Simulation summary

Q: What does r2SCAN+rVV10 give for one CO2 molecule on free-standing monolayer H-phase MoS2 with a hole of one hexagonal ring (three Mo and three S columns) (remark: r2SCAN+rVV10 missed its lab check on the few such cases measured; the empty sheet may be in a higher spin state; one such state, which may not be the lowest)?
A: The energy of the chemisorbed state relative to the free gas molecule is -3.06 eV.